[PBEsol] ZrSc2O (Cmmm), (100)-oriented surface, 7.2 Å film: surface formation energy = 1.36 J m-2